Calculated properties

* zinc–rhenium neutral-atom pair in isolation, zero of energy at infinitely separated atoms, lowest electronic state obtained: scalar-relativistic CCSD(T) (remark: not checked against measurements; lacks spin-orbit coupling, which matters here) pair interaction energy at an interatomic distance of 2 Å 2.906 eV, pair interaction energy at an interatomic distance of 2.2 Å 1.367 eV, pair interaction energy at an interatomic distance of 2.4 Å 0.591 eV, pair interaction energy at an interatomic distance of 2.6 Å 0.221 eV
* hydrogen–hafnium neutral-atom pair in isolation, zero of energy at infinitely separated atoms, lowest electronic state obtained: scalar-relativistic MP2 (remark: not checked against measurements) pair interaction energy at an interatomic distance of 0.3 Å 487.0 eV, pair interaction energy at an interatomic distance of 0.35 Å 332.4 eV, pair interaction energy at an interatomic distance of 0.4 Å 235.2 eV
* chlorine–niobium neutral-atom pair in isolation, zero of energy at infinitely separated atoms, lowest electronic state obtained: scalar-relativistic PBE0 (remark: not checked against measurements) pair interaction energy at an interatomic distance of 1.2 Å 49.26 eV, pair interaction energy at an interatomic distance of 1.3 Å 30.90 eV, pair interaction energy at an interatomic distance of 1.4 Å 18.78 eV, pair interaction energy at an interatomic distance of 1.5 Å 10.70 eV, pair interaction energy at an interatomic distance of 1.6 Å 5.294 eV, pair interaction energy at an interatomic distance of 1.8 Å -0.874 eV
* selenium–silver neutral-atom pair in isolation, zero of energy at infinitely separated atoms, lowest electronic state obtained: scalar-relativistic Hartree-Fock (remark: not checked against measurements) pair interaction energy at an interatomic distance of 0.7 Å 767.5 eV, pair interaction energy at an interatomic distance of 0.8 Å 475.6 eV, pair interaction energy at an interatomic distance of 0.9 Å 295.6 eV, pair interaction energy at an interatomic distance of 1 Å 181.7 eV, pair interaction energy at an interatomic distance of 1.1 Å 112.7 eV, pair interaction energy at an interatomic distance of 1.2 Å 71.21 eV
* an isolated pair of neutral Co and W atoms, lowest electronic state found, relative to the separate atoms: scalar-relativistic CCSD(T) (remark: not checked against measurements; lacks spin-orbit coupling, which matters here) pair interaction energy at an interatomic distance of 1 Å 128.2 eV, pair interaction energy at an interatomic distance of 1.1 Å 74.66 eV, pair interaction energy at an interatomic distance of 1.2 Å 42.75 eV, pair interaction energy at an interatomic distance of 1.3 Å 23.75 eV, pair interaction energy at an interatomic distance of 1.4 Å 12.62 eV, pair interaction energy at an interatomic distance of 1.5 Å 6.319 eV
* an isolated pair of neutral Ar and Kr atoms, lowest electronic state found, relative to the separate atoms: scalar-relativistic ωB97M-V (remark: the same calculation in r2SCAN missed its lab check on noble gases' repulsion below 80 eV) pair interaction energy at an interatomic distance of 1.8 Å 11.55 eV, pair interaction energy at an interatomic distance of 2 Å 6.256 eV, pair interaction energy at an interatomic distance of 2.2 Å 3.295 eV, pair interaction energy at an interatomic distance of 2.4 Å 1.683 eV, pair interaction energy at an interatomic distance of 2.6 Å 0.829 eV, pair interaction energy at an interatomic distance of 2.8 Å 0.388 eV
* chlorine–rubidium neutral-atom pair in isolation, zero of energy at infinitely separated atoms, lowest electronic state obtained: scalar-relativistic LDA (remark: not checked against measurements) pair interaction energy at an interatomic distance of 1.8 Å 3.581 eV, pair interaction energy at an interatomic distance of 2 Å -0.908 eV, pair interaction energy at an interatomic distance of 2.2 Å -3.208 eV
* sodium–copper neutral-atom pair in isolation, zero of energy at infinitely separated atoms, lowest electronic state obtained: scalar-relativistic Hartree-Fock (remark: not checked against measurements) pair interaction energy at an interatomic distance of 1.6 Å 4.246 eV, pair interaction energy at an interatomic distance of 1.8 Å 2.084 eV, pair interaction energy at an interatomic distance of 2 Å 0.967 eV, pair interaction energy at an interatomic distance of 2.2 Å 0.373 eV
* sodium–gallium neutral-atom pair in isolation, zero of energy at infinitely separated atoms, lowest electronic state obtained: scalar-relativistic PBE0 (remark: not checked against measurements) pair interaction energy at an interatomic distance of 0.45 Å 926.0 eV, pair interaction energy at an interatomic distance of 0.5 Å 681.6 eV, pair interaction energy at an interatomic distance of 0.6 Å 395.1 eV, pair interaction energy at an interatomic distance of 0.7 Å 243.0 eV, pair interaction energy at an interatomic distance of 0.8 Å 147.0 eV, pair interaction energy at an interatomic distance of 0.9 Å 88.77 eV
* an isolated pair of neutral Ga and Pb atoms, lowest electronic state found, relative to the separate atoms: scalar-relativistic Hartree-Fock (remark: not checked against measurements; lacks spin-orbit coupling, which matters here) pair interaction energy at an interatomic distance of 1.8 Å 7.272 eV, pair interaction energy at an interatomic distance of 2 Å 2.689 eV, pair interaction energy at an interatomic distance of 2.2 Å 0.389 eV, pair interaction energy at an interatomic distance of 2.4 Å -0.672 eV
* magnesium–chromium neutral-atom pair in isolation, zero of energy at infinitely separated atoms, lowest electronic state obtained: scalar-relativistic CCSD(T) (remark: not checked against measurements) pair interaction energy at an interatomic distance of 1.6 Å 6.799 eV, pair interaction energy at an interatomic distance of 1.8 Å 3.461 eV, pair interaction energy at an interatomic distance of 2 Å 1.600 eV, pair interaction energy at an interatomic distance of 2.2 Å 0.569 eV, pair interaction energy at an interatomic distance of 2.4 Å 0.037 eV, pair interaction energy at an interatomic distance of 2.6 Å -0.205 eV
* helium–silver neutral-atom pair in isolation, zero of energy at infinitely separated atoms, lowest electronic state obtained: scalar-relativistic MP2 (remark: not checked against measurements) pair interaction energy at an interatomic distance of 0.3 Å 829.1 eV, pair interaction energy at an interatomic distance of 0.35 Å 572.8 eV, pair interaction energy at an interatomic distance of 0.4 Å 402.3 eV, pair interaction energy at an interatomic distance of 0.45 Å 287.9 eV, pair interaction energy at an interatomic distance of 0.5 Å 210.1 eV, pair interaction energy at an interatomic distance of 0.6 Å 118.2 eV
* phosphorus–antimony neutral-atom pair in isolation, zero of energy at infinitely separated atoms, lowest electronic state obtained: scalar-relativistic ωB97M-V (remark: not checked against measurements) pair interaction energy at an interatomic distance of 0.7 Å 508.6 eV, pair interaction energy at an interatomic distance of 0.8 Å 308.6 eV, pair interaction energy at an interatomic distance of 0.9 Å 193.0 eV, pair interaction energy at an interatomic distance of 1 Å 125.1 eV, pair interaction energy at an interatomic distance of 1.1 Å 83.06 eV, pair interaction energy at an interatomic distance of 1.2 Å 55.55 eV
* krypton–iridium neutral-atom pair in isolation, zero of energy at infinitely separated atoms, lowest electronic state obtained: scalar-relativistic CCSD(T) (remark: not checked against measurements; lacks spin-orbit coupling, which matters here) pair interaction energy at an interatomic distance of 1.8 Å 6.240 eV, pair interaction energy at an interatomic distance of 2 Å 2.312 eV, pair interaction energy at an interatomic distance of 2.2 Å 0.946 eV, pair interaction energy at an interatomic distance of 2.4 Å 0.637 eV, pair interaction energy at an interatomic distance of 2.6 Å 0.352 eV
* helium–lead neutral-atom pair in isolation, zero of energy at infinitely separated atoms, lowest electronic state obtained: scalar-relativistic PBE0 (remark: not checked against measurements; lacks spin-orbit coupling, which matters here) pair interaction energy at an interatomic distance of 2 Å 0.473 eV, pair interaction energy at an interatomic distance of 2.2 Å 0.192 eV, pair interaction energy at an interatomic distance of 2.4 Å 0.067 eV, pair interaction energy at an interatomic distance of 2.6 Å 0.014 eV
* an isolated pair of neutral Ne and Cr atoms, lowest electronic state found, relative to the separate atoms: scalar-relativistic r²SCAN (remark: not checked against measurements) pair interaction energy at an interatomic distance of 0.9 Å 71.42 eV, pair interaction energy at an interatomic distance of 1 Å 47.56 eV, pair interaction energy at an interatomic distance of 1.1 Å 30.46 eV, pair interaction energy at an interatomic distance of 1.2 Å 19.31 eV, pair interaction energy at an interatomic distance of 1.3 Å 12.28 eV, pair interaction energy at an interatomic distance of 1.4 Å 7.935 eV
* vanadium–bromine neutral-atom pair in isolation, zero of energy at infinitely separated atoms, lowest electronic state obtained: scalar-relativistic MP2 (remark: not checked against measurements) pair interaction energy at an interatomic distance of 0.4 Å 2665.8 eV, pair interaction energy at an interatomic distance of 0.45 Å 1862.1 eV, pair interaction energy at an interatomic distance of 0.5 Å 1342.7 eV, pair interaction energy at an interatomic distance of 0.6 Å 761.5 eV, pair interaction energy at an interatomic distance of 0.7 Å 466.3 eV, pair interaction energy at an interatomic distance of 0.8 Å 292.3 eV
* xenon–cesium neutral-atom pair in isolation, zero of energy at infinitely separated atoms, lowest electronic state obtained: scalar-relativistic LDA (remark: not checked against measurements) pair interaction energy at an interatomic distance of 2.4 Å 4.529 eV, pair interaction energy at an interatomic distance of 2.6 Å 2.363 eV, pair interaction energy at an interatomic distance of 2.8 Å 1.184 eV, pair interaction energy at an interatomic distance of 3 Å 0.557 eV, pair interaction energy at an interatomic distance of 3.25 Å 0.183 eV, pair interaction energy at an interatomic distance of 3.5 Å 0.030 eV
* an isolated pair of neutral F and S atoms, lowest electronic state found, relative to the separate atoms: scalar-relativistic ωB97M-V (remark: not checked against measurements) pair interaction energy at an interatomic distance of 0.35 Å 952.5 eV, pair interaction energy at an interatomic distance of 0.4 Å 683.7 eV, pair interaction energy at an interatomic distance of 0.45 Å 509.7 eV, pair interaction energy at an interatomic distance of 0.5 Å 392.6 eV, pair interaction energy at an interatomic distance of 0.6 Å 237.9 eV, pair interaction energy at an interatomic distance of 0.7 Å 132.5 eV
* an isolated pair of neutral Mn and Zr atoms, lowest electronic state found, relative to the separate atoms: scalar-relativistic r²SCAN (remark: not checked against measurements; r2SCAN's free Zr atom has a configuration that isn't the lowest in CCSD(T)) pair interaction energy at an interatomic distance of 0.9 Å 166.5 eV, pair interaction energy at an interatomic distance of 1 Å 96.39 eV, pair interaction energy at an interatomic distance of 1.1 Å 55.91 eV, pair interaction energy at an interatomic distance of 1.2 Å 31.68 eV, pair interaction energy at an interatomic distance of 1.3 Å 17.00 eV, pair interaction energy at an interatomic distance of 1.4 Å 8.313 eV
* potassium–bismuth neutral-atom pair in isolation, zero of energy at infinitely separated atoms, lowest electronic state obtained: scalar-relativistic Hartree-Fock (remark: not checked against measurements; lacks spin-orbit coupling, which matters here) pair interaction energy at an interatomic distance of 1.1 Å 141.9 eV, pair interaction energy at an interatomic distance of 1.2 Å 99.24 eV, pair interaction energy at an interatomic distance of 1.3 Å 69.93 eV, pair interaction energy at an interatomic distance of 1.4 Å 49.50 eV, pair interaction energy at an interatomic distance of 1.5 Å 35.26 eV, pair interaction energy at an interatomic distance of 1.6 Å 25.34 eV
* beryllium–niobium neutral-atom pair in isolation, zero of energy at infinitely separated atoms, lowest electronic state obtained: scalar-relativistic Hartree-Fock (remark: not checked against measurements) pair interaction energy at an interatomic distance of 0.35 Å 1013.7 eV, pair interaction energy at an interatomic distance of 0.4 Å 719.7 eV, pair interaction energy at an interatomic distance of 0.45 Å 521.9 eV, pair interaction energy at an interatomic distance of 0.5 Å 387.0 eV, pair interaction energy at an interatomic distance of 0.6 Å 226.4 eV, pair interaction energy at an interatomic distance of 0.7 Å 140.2 eV
* beryllium–osmium neutral-atom pair in isolation, zero of energy at infinitely separated atoms, lowest electronic state obtained: scalar-relativistic r²SCAN (remark: not checked against measurements; lacks spin-orbit coupling, which matters here) pair interaction energy at an interatomic distance of 1.3 Å 7.476 eV, pair interaction energy at an interatomic distance of 1.4 Å 3.521 eV, pair interaction energy at an interatomic distance of 1.5 Å 0.991 eV, pair interaction energy at an interatomic distance of 1.6 Å -0.592 eV, pair interaction energy at an interatomic distance of 1.8 Å -2.059 eV
* an isolated pair of neutral O and Ti atoms, lowest electronic state found, relative to the separate atoms: scalar-relativistic CCSD(T) (remark: not checked against measurements) pair interaction energy at an interatomic distance of 0.9 Å 35.61 eV, pair interaction energy at an interatomic distance of 1 Å 18.48 eV, pair interaction energy at an interatomic distance of 1.1 Å 8.113 eV, pair interaction energy at an interatomic distance of 1.2 Å 1.518 eV, pair interaction energy at an interatomic distance of 1.3 Å -2.627 eV, pair interaction energy at an interatomic distance of 1.4 Å -5.046 eV
* oxygen–yttrium neutral-atom pair in isolation, zero of energy at infinitely separated atoms, lowest electronic state obtained: scalar-relativistic Hartree-Fock (remark: not checked against measurements) pair interaction energy at an interatomic distance of 0.15 Å 10310.9 eV, pair interaction energy at an interatomic distance of 0.2 Å 6044.9 eV, pair interaction energy at an interatomic distance of 0.25 Å 3865.9 eV, pair interaction energy at an interatomic distance of 0.3 Å 2547.4 eV, pair interaction energy at an interatomic distance of 0.35 Å 1735.7 eV, pair interaction energy at an interatomic distance of 0.4 Å 1222.5 eV
* an isolated pair of neutral H and Cu atoms, lowest electronic state found, relative to the separate atoms: scalar-relativistic PBE0 (remark: not checked against measurements) pair interaction energy at an interatomic distance of 0.25 Å 398.3 eV, pair interaction energy at an interatomic distance of 0.3 Å 255.0 eV, pair interaction energy at an interatomic distance of 0.35 Å 168.5 eV, pair interaction energy at an interatomic distance of 0.4 Å 114.5 eV, pair interaction energy at an interatomic distance of 0.45 Å 79.89 eV, pair interaction energy at an interatomic distance of 0.5 Å 56.91 eV
* an isolated pair of neutral Sr and Ru atoms, lowest electronic state found, relative to the separate atoms: scalar-relativistic r²SCAN (remark: not checked against measurements) pair interaction energy at an interatomic distance of 0.8 Å 503.7 eV, pair interaction energy at an interatomic distance of 0.9 Å 307.0 eV, pair interaction energy at an interatomic distance of 1 Å 186.4 eV, pair interaction energy at an interatomic distance of 1.1 Å 113.9 eV, pair interaction energy at an interatomic distance of 1.2 Å 69.92 eV, pair interaction energy at an interatomic distance of 1.3 Å 42.64 eV
* boron–iridium neutral-atom pair in isolation, zero of energy at infinitely separated atoms, lowest electronic state obtained: scalar-relativistic MP2 (remark: not checked against measurements; lacks spin-orbit coupling, which matters here) pair interaction energy at an interatomic distance of 0.7 Å 191.5 eV, pair interaction energy at an interatomic distance of 0.8 Å 111.4 eV, pair interaction energy at an interatomic distance of 0.9 Å 63.61 eV, pair interaction energy at an interatomic distance of 1 Å 34.55 eV, pair interaction energy at an interatomic distance of 1.1 Å 17.38 eV, pair interaction energy at an interatomic distance of 1.2 Å 7.036 eV
* carbon–phosphorus neutral-atom pair in isolation, zero of energy at infinitely separated atoms, lowest electronic state obtained: scalar-relativistic ωB97M-V (remark: not checked against measurements) pair interaction energy at an interatomic distance of 0.3 Å 970.8 eV, pair interaction energy at an interatomic distance of 0.35 Å 673.3 eV, pair interaction energy at an interatomic distance of 0.4 Å 477.5 eV, pair interaction energy at an interatomic distance of 0.45 Å 346.6 eV, pair interaction energy at an interatomic distance of 0.5 Å 257.5 eV, pair interaction energy at an interatomic distance of 0.6 Å 151.9 eV
* an isolated pair of neutral Cl and Ti atoms, lowest electronic state found, relative to the separate atoms: scalar-relativistic CCSD(T) (remark: not checked against measurements) pair interaction energy at an interatomic distance of 2 Å -3.523 eV
* an isolated pair of neutral S and La atoms, lowest electronic state found, relative to the separate atoms: scalar-relativistic MP2 (remark: not checked against measurements) pair interaction energy at an interatomic distance of 0.9 Å 239.8 eV, pair interaction energy at an interatomic distance of 1 Å 163.0 eV, pair interaction energy at an interatomic distance of 1.1 Å 110.8 eV, pair interaction energy at an interatomic distance of 1.2 Å 73.91 eV, pair interaction energy at an interatomic distance of 1.3 Å 48.31 eV, pair interaction energy at an interatomic distance of 1.4 Å 30.81 eV
* barium–lead neutral-atom pair in isolation, zero of energy at infinitely separated atoms, lowest electronic state obtained: scalar-relativistic CCSD(T) (remark: not checked against measurements; less sure, as one determinant describes the pair poorly) pair interaction energy at an interatomic distance of 0.7 Å 1591.0 eV